Calculated properties

Pt2AgZn2 (space group P4/mbm), (100) surface, 11.0 Å film
functional: HSEsol
near-Fermi-level density of states (DOS, window half-width ≈ 0.2 eV): 0.208 states/eV per atom

Fe2Ge, slab cut parallel to the (110) plane, approximately 11 Å thick, with Mn on the outermost Fe sites
functional: HISS
near-Fermi-level density of states (DOS, window half-width ≈ 0.2 eV): 0.218 states/eV per atom
spin polarization near EF: 21.98 %
maximum spin magnetic moment on a single atom: 4.003 Bohr magnetons

W2Mo (space group Cmcm, No. 63), (001) facet, 11.1 Å thick layer
functional: mTASK
near-Fermi-level density of states (DOS, window half-width ≈ 0.2 eV): 0.498 states/eV per atom

RhAuGa3 (space group C2/m), (110) surface, 13.1 Å film
functional: HISS
near-Fermi-level density of states (DOS, window half-width ≈ 0.2 eV): 0.256 states/eV per atom

ordered Hf1.5Ti0.5BiP (space group P3m1, No. 156), (11-20) facet, 7.5 Å thick layer
functional: DFT-HSE06
near-Fermi-level density of states (DOS, window half-width ≈ 0.2 eV): 0.474 states/eV per atom

Au8ZnAl2 (space group P-1), (001) surface, 6.6 Å film
functional: DFT-PBEsol
near-Fermi-level density of states (DOS, window half-width ≈ 0.2 eV): 0.325 states/eV per atom

Mn2Ga2Ge (space group P-3m1, No. 164)
functional: DFT-PBEsol
near-Fermi-level density of states (DOS, window half-width ≈ 0.2 eV): 0.617 states/eV per atom
spin polarization near EF: 32.82 %
maximum spin magnetic moment on a single atom: 1.920 Bohr magnetons

PdSbF6 (space group Fm-3m, No. 225), (001) facet, 8.3 Å thick layer
functional: DFT-PBEsol
near-Fermi-level density of states (DOS, window half-width ≈ 0.2 eV): 0.622 states/eV per atom

NiSn2 (space group Pnma), (010) surface, 4.0 Å film
functional: r2SCAN+rVV10
remark: doubtful
near-Fermi-level density of states (DOS, window half-width ≈ 0.2 eV): 0.732 states/eV per atom

V2WRh (space group P4/mmm, No. 123), (110) facet, 8.6 Å thick layer
functional: DFT (LDA)
near-Fermi-level density of states (DOS, window half-width ≈ 0.2 eV): 1.023 states/eV per atom

CaPd4Ge2 (space group P42/mnm, No. 136), (001) facet, 7.7 Å thick layer
functional: DFT-PBEsol
near-Fermi-level density of states (DOS, window half-width ≈ 0.2 eV): 0.495 states/eV per atom

ZrNiGe (space group P63mc), (11-20) surface, 8.1 Å film
functional: TASK
near-Fermi-level density of states (DOS, window half-width ≈ 0.2 eV): 0.383 states/eV per atom